- nitrous oxide (Pnma, no. 62), at 6 GPa: HSE06+D3 (remark: doubtful) hole mass (harmonic mean over directions) 2.813 m_e
- Pb4GeSe3Te2 (R-3m, no. 166): r²SCAN+rVV10 (remark: doubtful) hole mass (harmonic mean over directions) 0.103 m_e
- InAl5SbAs5 (P3m1): r²SCAN+D3(BJ) hole mass (harmonic mean over directions) 0.285 m_e
- CHI3 (P6_3, no. 173), at 3 GPa: rVV10 hole mass (harmonic mean over directions) 0.561 m_e
- nitrogen (P-1, no. 2), +1.5% uniaxial strain along [010], other dimensions held: GAM (remark: doubtful) hole mass (harmonic mean over directions) 5.167 m_e
- Ba2Sb2O7 (C2/m, no. 12): GGA-PBEsol (remark: doubtful) hole mass (harmonic mean over directions) 1.780 m_e
- CuBSSe (Cc, no. 9): mBJ hole mass (harmonic mean over directions) 0.632 m_e, median energy of the optical transitions 6.080 eV
- lithium disulfide (P6_3/mmc, no. 194): TPSS hole mass (harmonic mean over directions) 0.915 m_e
- RbLi2BrCl2 (Immm, no. 71), +0.8% uniaxial strain along [010]: LDA (remark: doubtful) hole mass (harmonic mean over directions) 1.213 m_e
- Ag2CdGeS3Se (Cm, no. 8): GGA-PBEsol (remark: doubtful: the gap is so narrow that the bands may be inverted) hole mass (harmonic mean over directions) 0.162 m_e
- Pb2H4O2SSe (Pc, no. 7): rVV10 hole mass (harmonic mean over directions) 0.637 m_e
- Ti2Pt2InSb (I-42d, no. 122): AK13 hole mass (harmonic mean over directions) 0.837 m_e
- C10H4F3NO2S (P21/c), at 6 GPa: r²SCAN+D3(BJ) (remark: doubtful) hole mass (harmonic mean over directions) 4.097 m_e
- ordered Sr0.5Ca0.5O (R-3m, no. 166), -2% biaxial strain in the (0001) plane: r²SCAN hole mass (harmonic mean over directions) 0.918 m_e, energy relative to the unstrained cell 8.886 meV/atom, mean in-plane stress, positive in tension -4.486 GPa
- BaYAlO4 (I4mm, no. 107): r²SCAN hole mass (harmonic mean over directions) 1.444 m_e, shear modulus (Hill average) 76.41 GPa, Young's modulus (Hill average) 191.1 GPa, elastic constant C11 233.5 GPa, elastic constant C12 119.9 GPa
- Rb4CdZnSn2 (C2/m, no. 12): GGA-PBEsol (remark: doubtful: the gap is so narrow that the bands may be inverted) hole mass (harmonic mean over directions) 0.916 m_e